Computed values

K11In6Bi9 [P-1] was studied in r2SCAN+rVV10, where its mean Bader charge (K) equals 0.75 e, its mean Bader charge (In) equals 0.15 e and its mean Bader charge (Bi) equals -1.02 e.